Task: estimate the HSE06 result for SnGeSe2 (space group P21/m) (remark: doubtful: it includes the strain energy of another functional's geometry).
Answer: energy difference ΔE with respect to the P21/c ordered configuration 8.381 meV per atom